In experiments on Gd (P63/mmc), the ordered moment is 6.44 μB (single crystal, for Gd, local 4f moment by spin density integration, below saturation at unstated measurement temperature, excludes conduction electron polarization, polarized neutron diffraction) and the saturation magnetisation is 2.652 T (single crystal, 0 K). According to DFT-r2SCAN, hcp Gd in P63/mmc has a highest magnetic moment on any atom of 7.59 Bohr magnetons, a net magnetization of 2.72 T, an absolute DOS spin polarization at EF of 21 % and a FM stabilisation energy against the most favourable competing order of 6 meV per magnetic atom. According to DFT-r2SCAN, Pd3Ag in P63/mmc (remark: the magnetic order is undecided) has a highest magnetic moment on any atom of 0.23 Bohr magnetons, a net magnetization of 0.12 T, an absolute DOS spin polarization at EF of 15 % and a FM stabilisation energy against the most favourable competing order of 1.1 meV per magnetic atom. According to r2SCAN+U, Li3Mn4O8 in P43212 has a highest magnetic moment on any atom of 3.30 Bohr magnetons and a net magnetization of 0.00 T. At the DFT-r2SCAN level, Ni9RuCu2 in P-3m1 shows a highest magnetic moment on any atom of 1.29 Bohr magnetons, a net magnetization of 0.64 T, an absolute DOS spin polarization at EF of 46 % and a FM stabilisation energy against the most favourable competing order of 28 meV per magnetic atom. At the DFT-r2SCAN level, CsU2Pt4 in Immm shows a highest magnetic moment on any atom of 2.11 Bohr magnetons, a net magnetization of 0.00 T, an absolute DOS spin polarization at EF of 0.00 % and a FM stabilisation energy against the most favourable competing order of -39.7 meV per magnetic atom. According to DFT-r2SCAN, Ti2BiO in I4/mmm has a highest magnetic moment on any atom of 1.11 Bohr magnetons, a net magnetization of 0.10 T, an absolute DOS spin polarization at EF of 10 % and a FM stabilisation energy against the most favourable competing order of 11 meV per magnetic atom. According to r2SCAN+rVV10, Ni7PtGa16S32 in Cm has a highest magnetic moment on any atom of 1.41 Bohr magnetons and a net magnetization of 0.00 T. At the DFT-r2SCAN level, Sc4Zr3MoN8 in R-3m shows a highest magnetic moment on any atom of 0.83 Bohr magnetons, a net magnetization of 0.07 T, an absolute DOS spin polarization at EF of 28 % and a FM stabilisation energy against the most favourable competing order of 17.1 meV per magnetic atom. At the DFT-r2SCAN level, FeCo4Al3 in Im-3m shows a highest magnetic moment on any atom of 2.85 Bohr magnetons, a net magnetization of 0.65 T, an absolute DOS spin polarization at EF of 98 % and a FM stabilisation energy against the most favourable competing order of 52.4 meV per magnetic atom. At the DFT-HSE06 level, MgNiZrTi3O10 in P-1 shows a highest magnetic moment on any atom of 1.70 Bohr magnetons, a net magnetization of 0.00 T and a FM stabilisation energy against the most favourable competing order of -1 meV per magnetic atom. According to DFT-r2SCAN, Li6Gd2UN6 in P-31m (remark: the magnetic order is undecided) has a highest magnetic moment on any atom of 6.89 Bohr magnetons, a net magnetization of 0.00 T and a FM stabilisation energy against the most favourable competing order of 0.0 meV per magnetic atom. At the r2SCAN+U level, CsFeTi2O6 in Immm shows a highest magnetic moment on any atom of 3.90 Bohr magnetons, a net magnetization of 0.00 T and a FM stabilisation energy against the most favourable competing order of -75 meV per magnetic atom. At the r2SCAN+U level, GaCrO3 in R32 shows a highest magnetic moment on any atom of 2.42 Bohr magnetons, a net magnetization of 0.00 T and a FM stabilisation energy against the most favourable competing order of -18 meV per magnetic atom. At the DFT-r2SCAN level, Ni7RhAs7Se8S in P1 shows a highest magnetic moment on any atom of 0.86 Bohr magnetons, a net magnetization of 0.00 T, an absolute DOS spin polarization at EF of 0.00 % and a FM stabilisation energy against the most favourable competing order of -16 meV per magnetic atom. According to r2SCAN+U, MnTiO4 in P4/m has a highest magnetic moment on any atom of 2.64 Bohr magnetons, a net magnetization of 0.00 T and a FM stabilisation energy against the most favourable competing order of -10 meV per magnetic atom. At the DFT-r2SCAN level, CsGdNi4Si4 in P4/mmm (remark: the magnetic order is undecided) shows a highest magnetic moment on any atom of 7.16 Bohr magnetons, a net magnetization of 0.00 T, an absolute DOS spin polarization at EF of 0.00 % and a FM stabilisation energy against the most favourable competing order of -2 meV per magnetic atom. According to DFT-r2SCAN, BaAg3ZnTa3O12 in R-3 has a highest magnetic moment on any atom of 0.32 Bohr magnetons, a net magnetization of 0.10 T, an absolute DOS spin polarization at EF of 100 % and a FM stabilisation energy against the most favourable competing order of 5 meV per magnetic atom. According to r2SCAN+rVV10, Ba4Y2O5 in P4/mmm (remark: the magnetic order is undecided) has a highest magnetic moment on any atom of 0.39 Bohr magnetons, a net magnetization of 0.04 T and an absolute DOS spin polarization at EF of 28 %. At the DFT-r2SCAN level, Ta2Co3Si in P63/mmc (remark: the magnetic order is undecided) shows a highest magnetic moment on any atom of 0.08 Bohr magnetons, a net magnetization of 0.06 T, an absolute DOS spin polarization at EF of 12 % and a FM stabilisation energy against the most favourable competing order of 0.0 meV per magnetic atom. At the DFT-r2SCAN level, Hf5Co2Ni10 in Imm2 shows a highest magnetic moment on any atom of 1.33 Bohr magnetons, a net magnetization of 0.13 T, an absolute DOS spin polarization at EF of 24 % and a FM stabilisation energy against the most favourable competing order of 9 meV per magnetic atom. According to DFT-r2SCAN, LaEuZnTaO6 in Pc (remark: the magnetic order is undecided) has a highest magnetic moment on any atom of 6.64 Bohr magnetons, a net magnetization of 0.64 T and a FM stabilisation energy against the most favourable competing order of 1 meV per magnetic atom. According to DFT-r2SCAN, Y2N in R-3m has a highest magnetic moment on any atom of 0.13 Bohr magnetons, a net magnetization of 0.00 T, an absolute DOS spin polarization at EF of 0.00 % and a FM stabilisation energy against the most favourable competing order of -15 meV per magnetic atom. At the r2SCAN+U+rVV10 level, Ni2TiO4 in Fd-3m shows a highest magnetic moment on any atom of 1.69 Bohr magnetons, a net magnetization of 0.65 T and a FM stabilisation energy against the most favourable competing order of 1 meV per magnetic atom. At the r2SCAN+U level, CaNiVO5 in P-1 shows a highest magnetic moment on any atom of 1.61 Bohr magnetons, a net magnetization of 0.00 T, an absolute DOS spin polarization at EF of 0.00 % and a FM stabilisation energy against the most favourable competing order of -5.7 meV per magnetic atom. At the r2SCAN+U+rVV10 level, CuCrO4 in P-1 shows a highest magnetic moment on any atom of 0.71 Bohr magnetons, a net magnetization of 0.00 T and a FM stabilisation energy against the most favourable competing order of -4 meV per magnetic atom. According to r2SCAN+U+rVV10, Co16MoO4(TeO6)4(TeO3)3 in P1 has a highest magnetic moment on any atom of 2.63 Bohr magnetons, a net magnetization of 0.00 T and a FM stabilisation energy against the most favourable competing order of -11 meV per magnetic atom. According to r2SCAN+U, GeV2O6 in P-1 (remark: the magnetic order is undecided) has a highest magnetic moment on any atom of 0.81 Bohr magnetons, a net magnetization of 0.25 T and a FM stabilisation energy against the most favourable competing order of 0.0 meV per magnetic atom. According to DFT-r2SCAN, Pd2FeAl in I4/mmm has a highest magnetic moment on any atom of 3.26 Bohr magnetons, a net magnetization of 0.00 T, an absolute DOS spin polarization at EF of 0.00 % and a FM stabilisation energy against the most favourable competing order of -21 meV per magnetic atom. According to DFT-r2SCAN, RbSr2GdSn12O16 in P3 (remark: the magnetic order is undecided) has a highest magnetic moment on any atom of 6.89 Bohr magnetons, a net magnetization of 0.13 T and a FM stabilisation energy against the most favourable competing order of 0.0 meV per magnetic atom. According to DFT-r2SCAN, Ru2Nb3O10 in P42/mnm (remark: the magnetic order is undecided) has a highest magnetic moment on any atom of 0.31 Bohr magnetons, a net magnetization of 0.07 T, an absolute DOS spin polarization at EF of 100 % and a FM stabilisation energy against the most favourable competing order of 3 meV per magnetic atom. According to r2SCAN+U+rVV10, CaCuMg14O16 in Pmmm has a highest magnetic moment on any atom of 0.68 Bohr magnetons, a net magnetization of 0.00 T and a FM stabilisation energy against the most favourable competing order of -20 meV per magnetic atom. According to DFT-r2SCAN, Ce4IrO9 in Fmmm (remark: the magnetic order is undecided) has a highest magnetic moment on any atom of 0.44 Bohr magnetons, a net magnetization of 0.06 T, an absolute DOS spin polarization at EF of 100 % and a FM stabilisation energy against the most favourable competing order of 0.2 meV per magnetic atom.